First-principles data

Compound  Case  Theory  Remark  Quadrupole coupling C_Q of ¹⁷O [MHz]
a-InGaZnO4 cooled at a rate of 3 × 10¹² K/s  O atom (bonded to 2 In, 1 Ga and 1 Zn; 3.26 Å from the defect) at an O vacancy (charge 0; the missing O was bonded to 1 In, 1 Ga and 2 Zn; nearest metals In at 1.5 Å, Ga at 1.8 Å, Zn at 2.2 Å, Zn at 2.7 Å and Ga at 3.5 Å)  HSE06 on r²SCAN geometries  such values missed their lab check; a learned potential made the glass; includes a lasting rearrangement of the glass  1.46